At the HSE06 level, Mg3S2Se [Immm] shows a computed direct gap E_g,dir of 3.248 eV.